- Sc2VPO8 [I-4m2], at 1.5 GPa: PET-OMat-S (machine-learned potential) volume 11 Å^3/atom